With DFT (LDA), we obtain for Al_Sn in trigonal ZrSnS₂Se₂ (P3̄m1) (1 in 4) (remark: doubtful) a ΔE_sub of -0.96 eV.
Calculations on K_Ba (9-fold site) in orthorhombic barium digermanide (1 in 16) with r²SCAN+D3(BJ) yield a ΔE_sub of 1.99 eV.